Computed values

| crystal | space group | system | functional | remark | result | experimental value |
|---|---|---|---|---|---|---|
| gaseous BF3(OH2) | - | name: aquatrifluoroboron | binary-encounter-Bethe (BEB) theory on Hartree-Fock orbitals with an ωB97M-V threshold | not checked against measurements; its ionization threshold is unsure | total electron-impact ionization cross section at 15 eV 0.0355 Å²; total electron-impact ionization cross section at 20 eV 0.506 Å²; total electron-impact ionization cross section at 30 eV 2.43 Å²; total electron-impact ionization cross section at 50 eV 4.73 Å²; total electron-impact ionization cross section at 70 eV 5.78 Å²; total electron-impact ionization cross section at 100 eV 6.32 Å² | - |
| amorphous Al2O3 with 7.2 OH per 100 Å² of surface | - | MoCl5 adsorbed on a full inhibitor layer of dichlorodimethylsilane (bound by SiMe2Cl2 + H* → SiC2H6Cl* + HCl; 3.6 per nm²), less one molecule per cell,, 1.11 nm² cell | HSE06-D3(BJ)//r2SCAN+rVV10 | not checked against measurements; one patch of a glass that a learned potential made; the slab has a lower form | molecular adsorption energy (negative if bound) -0.86 eV | - |
| gas-phase ion-pair formation e⁻ + ZrMe(OMe) → ZrMe⁺ + OCH3⁻ + e⁻ | - | - | r2SCAN-D4//ωB97X-D3(BJ) | not checked against measurements; a ground state's spin is unsure | thermochemical threshold energy at 0 K 9.66 eV | - |
| diffusion of the Si self-interstitial along the Σ3 (111)[1-10] symmetric tilt grain boundary in fluorite NiSi2 | - | - | PBEsol | not checked against measurements; the defect's lowest form includes an antisite, and might come apart | segregation energy from the same defect in bulk NiSi2 (negative if bound) -3.66 eV | - |
| thermal ALD of TiSi2 on Si-terminated C54-TiSi2(111) from TiCpCl3, then SiH2Cl2 | - | doses: 10 Pa for 2 s then 100 Pa for 10 s, with 5 s purges | a mean-field microkinetic model on rev-vdW-DF2 (worse than guessing on published processes) | this model missed its lab check; the model has no sink for the precursor's carbon, so any that stays limits growth; saturation is unsure, as dense layers rebuild the surface; no growth of TiSi2, with solid SiC favoured; that may be false, as this functional puts deposition too far uphill | net Si growth per cycle (200 °C) 0.00 atoms/nm²; net Ti growth per cycle (200 °C) 0.00 atoms/nm²; net Si growth per cycle (300 °C) 0.00 atoms/nm²; net Ti growth per cycle (300 °C) 0.00 atoms/nm²; net Si growth per cycle (400 °C) 0.00 atoms/nm²; net Ti growth per cycle (400 °C) 0.00 atoms/nm² | - |
| Ni(dmap)2 adsorbed on Al/Ni-terminated NiAl(110) | - | dmap: 1-dimethylamino-2-propoxide | rev-vdW-DF2 | - | zero-point energy change on adsorption 0 eV; net Bader charge on the adsorbate -0.77 e; work function change on adsorption (one adsorbate per 1.64 nm²) -1.58 eV; highest harmonic wavenumber of the adsorbate 3080 cm-1 | - |
| (0001)-oriented wurtzite AlN between shorted (111)-oriented platinum electrodes | - | 12 cation planes thick, fcc Pt strained to fit the film, abrupt single-domain model, planes counted from the interface that the polarization points away from | r2SCAN+rVV10 | not checked against measurements; an electrode reconstructed | mean cation Bader charge in cation plane 7 2.40 e; mean cation Bader charge in cation plane 8 2.40 e; mean cation Bader charge in cation plane 9 2.40 e; mean cation Bader charge in cation plane 10 2.40 e; mean cation Bader charge in cation plane 11 2.40 e; mean cation Bader charge in cation plane 12 2.35 e | - |
| single gas-phase pair of neutral O and Pb atoms | - | lowest electronic state found, relative to the separate atoms | scalar-relativistic MP2 | not checked against measurements; lacks spin-orbit coupling, which matters here | interaction energy (1.5 Å apart) 0.173 eV; interaction energy (1.6 Å apart) -2.887 eV; interaction energy (1.8 Å apart) -5.430 eV | - |
| bare Cu(111) surface | - | reaction Hf(NMe2)4 → Hf(NMe2)3* + NMe2* (Hf(NMe2)4 = tetrakis(dimethylamido)hafnium) at a full inhibitor layer of butylphosphonic acid (bound by BuPO3H2 → PC4H10O3* + ½ H2; 5.4 per nm²), 1.48 nm² cell, gas at 10 Pa | transition-state theory on optB88-vdW//r2SCAN+rVV10 | not checked against measurements; a surface atom is drawn up, over an unknown barrier; from a constrained structure, not a true saddle; its electronic state is in doubt; with estimated vibrations | log10 of the rate constant of the reaction from the adsorbed state in s⁻¹ (250 °C) -26.1 | - |
| dissociation of adsorbed Al(CH3)Cl2 into Al(CH3)Cl* and Cl* on Al-terminated RuAl(100) | - | - | r2SCAN+rVV10//rev-vdW-DF2 | the same calculation in rev-vdW-DF2 missed its lab check | activation barrier from the adsorbed reactant 0.66 eV; energy of the transition state relative to the gas-phase reactant -1.65 eV | - |
| the gas-phase dissociation WOF4(OMe2) → WOF4 + Me2O | - | - | B2GP-PLYP-D3(BJ)//ωB97X-D3(BJ) | not checked against measurements | bond dissociation energy at 0 K 0.98 eV | - |
| InGaZnO4 in a low-density amorphous state at 4.75 g/cm³ | - | O atom (of those within 4 Å) whose 1s level changes most at an O vacancy (charge +2) | r2SCAN with a full core hole | such values missed their lab check; a learned potential made the glass; some sites include a lasting rearrangement of the glass | shift of the centroid of the O K-edge absorption (relative to the same atom without the defect, mean over 15 sites) -0.07 eV; shift of the centroid of the O K-edge absorption (relative to the same atom without the defect, lowest of 15 sites) -0.35 eV; shift of the centroid of the O K-edge absorption (relative to the same atom without the defect, highest of 15 sites) 0.20 eV; scatter (1σ) of the shift of the centroid of the O K-edge absorption (over 15 sites) 0.17 eV | - |
| freestanding (100)-oriented nonpolar Pbcn HfO2 thin film with a thickness of 6 cation layers | - | indexed on a 4.9 × 5.7 × 5.2 Å cell, at -3% biaxial strain, bare | one-shot HSE06 on r2SCAN+rVV10 orbitals and geometries | not checked against measurements; the film left that phase as it relaxed, and what it became depends on the search; the k-mesh can miss a band edge | ionisation energy (mean of both faces) 8.39 eV; electron affinity (mean of both faces) 3.03 eV; computed band gap (counting any surface states) 5.36 eV | - |
| wurtzite AlN with Be on 4.17% of the cation sites and Zr on 4.17% of the cation sites | - | stress-free, one quasi-random Al44Be2Zr2N48 cell | PBEsol | - | longitudinal sound speed along c at open circuit 10.25 km/s | - |
| layered hexagonal AlN constrained to remain unbuckled with In/(total cations) = 16.7% and the dopants filling entire cation rows along the c direction | - | stress-free, Al40In8N48 cell | LDA | the same calculation in HSE06 missed its lab check | computed band gap (counting any defect levels) 2.27 eV | - |
| gas-phase reaction GeI4 + HF → GeFI3 + HI | - | - | transition-state theory on ωB97M-V//PBE0-D3(BJ) | not checked against measurements; the barrier from the reactants' complex may be much higher | log10 of the rate per molecule in s⁻¹ under 100 Pa of the co-reactant (200 °C) -10.2; log10 of the rate per molecule in s⁻¹ under 100 Pa of the co-reactant (300 °C) -7.8; log10 of the rate per molecule in s⁻¹ under 100 Pa of the co-reactant (400 °C) -6.1 | - |
| Si3Ge (P-4m2) with a substitutional Ga concentration of 3.8×10²⁰/cm³ (3.12% of Ge lattice sites) | - | ordered alloy, periodic array of neutral dopants, at the undoped r2SCAN lattice | r2SCAN | not checked against measurements | change from spin-orbit coupling in the Fermi level's depth in the band (undoped host with as many holes in rigid bands) 0.036 eV | - |
| gaseous SiH3(NHMe)⁺ | - | doublet, cation of: (methylamino)silane | ωB97X-D3(BJ) | - | highest Hirshfeld spin population on one lone H on the central Si 0.04; Hirshfeld spin population on the methylamido ligand 0.90 | - |
| 2×1-reconstructed (100) face of germanium with each row consisting of identically oriented OH–Ge–Ge–H dimers | - | band of the antisymmetric Mo-O stretch of O bonded to Mo (mixed with the bend of OH bonded to Ge; one mode per cell) at the reacting site after the step O-H* + MoO2Cl2 → O-MoO2Cl* + HCl, 1.3 nm² cell | PBEsol | the product may have lower forms | harmonic wavenumber 931 cm-1 | - |
| wurtzite gallium nitride | - | vacancy–hydrogen complex (V_{N}–H_{i}), charge +1, spin 1/2, about Cs symmetry, nucleus: Ga with 1 H at 1.79 Å and 3 N at 1.90 to 1.91 Å, 3.46 Å from the atom with the most spin | HSE06 | this charge is never the stable one; the isotropic part lacks core polarization | principal ⁶⁹Ga hyperfine value (smallest in size) 89.0 MHz; principal ⁶⁹Ga hyperfine value (middle in size) 90.3 MHz; principal ⁶⁹Ga hyperfine value (largest in size) 117 MHz | - |
| gas-phase reaction TiCp2Cl2 → TiCpCl2 + Cp | - | - | ωB97M-V//PBE0-D3(BJ) | not checked against measurements; unsure, as CCSD(T) disagrees | bond dissociation enthalpy at 298 K 213.8 kJ/mol; Gibbs energy of reaction at 298 K and 1 bar 145 kJ/mol; Gibbs energy of reaction at 500 K and 1 bar 100 kJ/mol; Gibbs energy of reaction at 700 K and 1 bar 55 kJ/mol | - |
| shorted parallel-plate capacitor made of (0001)-oriented WZ GaN and (111)-oriented, hafnium-terminated HfN electrodes | - | 8 cation planes thick, rock-salt HfN strained to fit the film, single domain, planes counted from the interface that the polarization points away from | r2SCAN+rVV10 | not checked against measurements; an interface reacted | out-of-plane polar cation-anion offset in cation plane 1 2.07 Å; out-of-plane polar cation-anion offset in cation plane 2 0.60 Å; out-of-plane polar cation-anion offset in cation plane 3 0.62 Å; out-of-plane polar cation-anion offset in cation plane 4 0.62 Å; out-of-plane polar cation-anion offset in cation plane 5 0.62 Å; out-of-plane polar cation-anion offset in cation plane 6 0.62 Å | - |
| gaseous BMe3(NH3)⁺ | - | doublet, cation of: amminetrimethylboron | ωB97X-D3(BJ) | - | highest Hirshfeld spin population on one methyl ligand 0.67; Hirshfeld spin population on the ammine ligand 0.03 | - |
| Ruddlesden-Popper form of Sr3Ti2O7 | - | (001) film at 0% biaxial strain, space group I4/mmm, the ideal Ruddlesden-Popper cell's axes a ≤ b, single domain at 0 K and fixed strain | LDA | the same calculation in r2SCAN+rVV10 missed its lab check | permittivity between fields of ±1 MV/cm (normal to the film) 27.0; polarization induced by 1 MV/cm (normal to the film) 2.30 μC/cm²; energy density stored at 1 MV/cm (normal to the film) 1.15 J/cm³ | - |
| h-BN | P63/mmc | interstitial Al | HSE06 | a lower state may be missing; a further charge may be stable; this method missed its lab check | highest stable charge 3 e | - |
| ruthenium (0001) | P63/mmc | - | r2SCAN+rVV10//rev-vdW-DF2 | not checked against measurements | work function 5.10 eV | Ru (hcp, P63/mmc): work function = 5.4 eV (single crystal, (0001) face) |
| SiH2CH3 adsorbed on Si-terminated TiSi(210) (axes b < c < a) | - | - | rev-vdW-DF2 | - | shortest bond from adsorbate Si to surface Si 2.34 Å; shortest bond from adsorbate Si to surface Ti 2.63 Å; shortest bond from adsorbate H to surface Ti 1.93 Å; C-H bond length within the adsorbate 1.10 Å; C-Si bond length within the adsorbate 1.88 Å; longest Si-H bond length within the adsorbate 1.59 Å | - |
| bare Mo(110) | - | C atom (in C4H12NSi; bonded to 3 H and Si; C-Si 1.90 Å) of reacted SiMe3(NMe2) (split into C4H12NSi (on Mo) and CH3 (on Mo)), coverage 0.89 per nm² | RPBE ΔSCF on r2SCAN+rVV10 geometries | its lab check passed, but had no case like this; other products may be lower | core-level C 1s binding energy (from the Fermi level, calibrated to one measured line) 284.22 eV | - |
| TiN (100), bare | - | reaction Ru(tmm)(CO)3 → Ru(tmm)(CO)2* + CO* (Ru(tmm)(CO)3 = tricarbonyl(trimethylenemethane)ruthenium) at a full inhibitor layer of aniline (bound by aniline → C6H6N* + ½ H2; 4.5 per nm²), less one molecule per cell,, 1.78 nm² cell, gas at 10 Pa | transition-state theory on rev-vdW-DF2//r2SCAN+rVV10 | not checked against measurements; from a constrained structure, not a true saddle; with estimated vibrations | Arrhenius activation energy of the reaction from the adsorbed state (250 °C) 0.83 eV; log10 of the rate constant of the reaction from the adsorbed state in s⁻¹ (250 °C) 5.1; log10 of the reverse rate constant in s⁻¹ (250 °C) 8.8; log10 of the forward rate per site in s⁻¹, ignoring the reverse reaction (250 °C) -8.5 | - |
| single gas-phase pair of neutral F and Se atoms | - | lowest electronic state found, relative to the separate atoms | scalar-relativistic r2SCAN | not checked against measurements | interaction energy (0.45 Å apart) 847.1 eV; interaction energy (0.5 Å apart) 623.5 eV; interaction energy (0.6 Å apart) 360.3 eV; interaction energy (0.7 Å apart) 215.8 eV; interaction energy (0.8 Å apart) 125.7 eV; interaction energy (0.9 Å apart) 70.94 eV | - |
| molybdenum phosphide | P-6m2 | freestanding 1.11 nm (0001) film, 7 atomic layers, both faces Mo-terminated, with 5.5 H atoms/nm² adsorbed in an ordered layer on the top face | RPBE on rescaled r2SCAN geometries | this method missed its lab check on elements' work functions | work function (mean of the top and bottom faces) 3.96 eV | - |
| In-Zn-O in the amorphous phase (In:Zn at. ratio 1:1) | - | Zn atom (bonded to 4 O; 2.61 Å from the defect) at an O vacancy holding two H (charge +2; as one H on metal and a hydroxyl; the missing O was bonded to 4 In; nearest metals In at 1.9 Å, In at 2.2 Å, In at 2.3 Å, In at 2.3 Å and Zn at 3.5 Å) | r2SCAN | such values missed their lab check; a learned potential made the glass | quadrupole coupling C_Q of ⁶⁷Zn -18.8 MHz; field-gradient asymmetry η 0.62 | - |